Calculated properties

AlZn3 (R-3m), +3% biaxial strain in the (0001) plane, other dimensions held | r2SCAN meta-GGA | mean NN distance: 2.758 Å | min. Zn–1NN distance: 2.758 Å | largest Zn–ligand distance in the first coordination shell: 2.876 Å
ZrSi2O6 (Cm, no. 8), with the lattice vectors of ZrTi2O6 | r2SCAN meta-GGA | mean NN distance: 1.864 Å | mean first-shell distance at the Si site: 1.865 Å
Mo2VC2 (R-3m, no. 166), with the lattice vectors of Ta2VC2 | r2SCAN meta-GGA | mean NN distance: 2.127 Å | mean bond length between the Mo site and its 3 nearest neighbours: 2.118 Å
CdSeO4 (Pmn21, no. 31), with the lattice vectors of MgSeO4 | r2SCAN meta-GGA | mean NN distance: 1.719 Å | mean bond length between the Cd site and its 6 nearest neighbours: 2.245 Å
Ag2HgGeS4 (I-42m, no. 121), -3% biaxial strain parallel to (001), zero out-of-plane strain | HSE06 hybrid DFT | mean NN distance: 2.322 Å | min. Ge–1NN distance: 2.208 Å | largest Ge–ligand distance in the first coordination shell: 2.208 Å
NaBiHf2O6 (Imm2, no. 44), +2% uniaxial deformation along [001], cell otherwise fixed | HSE06 hybrid DFT | mean NN distance: 2.117 Å | min. Bi–1NN distance: 2.280 Å | largest Bi–ligand distance in the first coordination shell: 2.819 Å
ZrMo2O8 (C2/c, no. 15), +2% uniaxial deformation along [100], cell otherwise fixed | r2SCAN meta-GGA | mean NN distance: 1.832 Å | min. Mo–1NN distance: 1.681 Å | largest Mo–ligand distance in the first coordination shell: 2.065 Å
InZn (Pmmn, no. 59), with the lattice vectors of InSn | DFT (PBEsol) | mean NN distance: 2.948 Å | mean bond length between the Zn site and its 12 nearest neighbours: 3.353 Å
Pd2AuIn4 (C2/m, no. 12), strained +4.5% in shear between [010] and [001] | DFT (PBEsol) | mean NN distance: 2.703 Å | min. Au–1NN distance: 2.762 Å | largest Au–ligand distance in the first coordination shell: 2.910 Å
AlBP2 (P3m1, no. 156), with the lattice vectors of GaBP2 | r2SCAN meta-GGA | mean NN distance: 2.099 Å | mean bond length between the Al site and its 4 nearest neighbours: 2.273 Å
YGaSe3 (R3m, no. 160), with the lattice vectors of YInSe3 | rev-vdW-DF2 | mean NN distance: 2.582 Å | mean bond length between the Ga site and its 4 nearest neighbours: 2.535 Å
Sc2GaAl2N5 (I-4m2, no. 119), with the lattice vectors of In2GaAl2N5 | r2SCAN meta-GGA | mean NN distance: 1.987 Å | mean bond length between the Sc site and its 4 nearest neighbours: 2.091 Å